{"compound": "amorphous SiO2 with 4.1 OH/nm²", "system": "MoO2Cl2 adsorbed on a full inhibitor layer of 1,2,4-triazole (bound by triazole + OH* → C2H2N3* + H2O; 3.4 per nm²), supercell area of 1.45 nm²", "method": "transition-state theory on r²SCAN+rVV10", "remark": "not checked against measurements; one patch of a glass that a learned potential made; the slab has a lower form; with estimated vibrations", "Arrhenius activation energy of molecular desorption (400 °C) [eV]": 0.94, "log10 of the prefactor of molecular desorption in s⁻¹ (400 °C)": 17.3, "log10 of the rate constant of molecular desorption in s⁻¹ (250 °C)": 8.2, "log10 of the rate constant of molecular desorption in s⁻¹ (400 °C)": 10.3, "log10 of the rate constant of molecular desorption in s⁻¹ (550 °C)": 11.5}